First-principles data

At the GFN1-xTB (tight binding) level, Ge7 Si3 (R3m) shows a calculated gap between filled and empty levels of 0.158 eV.
According to LDA, Rb substituting for K in KBiF6 (Ia-3) (1 in 4) has a substitution energy of 0.08 eV.
According to MACE-MPA-0 (machine-learned potential), Ge1 Ni2 Si1 (P2_1) has a shear modulus (Hill average) of 44.60 GPa, a Young's modulus (Hill average) of 122.2 GPa, a Poisson's ratio (Hill average) of 0.370, a longitudinal speed of sound in a polycrystal of 5.373 km/s, a transverse speed of sound in a polycrystal of 2.441 km/s and an elastic Debye temperature of 356.9 K.
At the GGA-PBE level, Ge1 O4 Si1 (I-4) shows a lattice constant a of 5.038 Å and a lattice constant c of 7.519 Å.
According to HSE, Mg1 O6 Zn5 (P3m1) has a calculated widest gap near the Fermi level of 2.737 eV and a calculated gap between filled and empty levels of 2.737 eV.
According to vdW-DF-cx, boron at the germanium position (B(Ge)) (site 2 of 5) in Ge7 Si1 (Amm2) (1 in 28) has a calculated gap between filled and empty levels of 0.000 eV.
At the GGA-PBE level, the neutral nitrogen vacancy (V(N)) in C3 N1 Ti4 (R-3m) (32-atom cell) shows a mean outward shift of the defect site's first shell of neighbours of 0.060 Å and a largest shift of a host atom of 0.063 Å.
According to PBE+D3(BJ), S1 Se1 W1 (Pm) has a volume of 18.6 Å³ per atom.
At the GGA-PBEsol level, the (100) surface plane of Au1 Se2 Tl1 (I-4m2) (9.1 Å film) (remark: doubtful: the cells may differ in a second way, such as a distortion that only some of them made, so their differences needn't come from the stated change) shows a density of states within about 0.2 eV of the Fermi level of 0.347 states/eV per atom.
At the PBE0@PBE level, Be2 Se3 Te1 Zn2 (Pmm2) shows a calculated band gap of 3.10 eV.
At the PBE+D3(BJ) level, Br1 Mo2 S7 Zr2 (Cm) (far pair) (remark: doubtful) shows a density of states within about 0.4 eV of the Fermi level of 0.363 states/eV per atom.
At the r2SCAN+rVV10 level, the (010) surface plane of Ag2 Ba1 Se4 Sn1 (I222) (7.7 Å film) shows an electron affinity of 4.09 eV.
According to r²SCAN, the (110) surface plane of modified-fluorite RuO2 (3.4 Å film) has a surface energy of 1.63 J/m².
According to GGA-PBE, a (110) film of KCl (about 9 Å thick, with Rb for the outermost K) has an electron affinity of 1.33 eV.
According to PBE+D3(BJ), Ga3 Ge4 Te4 Tl1 (Cm) has a mean spacing of the layers of 11.67 Å.
At the r²SCAN level, Ba1 O5 Pb1 S1 (Cm) shows an energy of formation of -2.12 eV per atom.